First-principles data

A rhenium atom occupying a zinc lattice site in B4 ZnO (charge +3, spin 1, about C3v symmetry, nucleus: Zn with 4 O at 1.90 to 2.23 Å, 3.11 Å from the atom with the most spin, mean of 3 alike) was studied in r2SCAN on HSE06 geometries, where its ⁶⁷Zn quadrupolar coupling constant C$_Q$ equals 43.5 MHz and its N↑ − N↓ in the atom's Voronoi cell equals 0.012 electrons.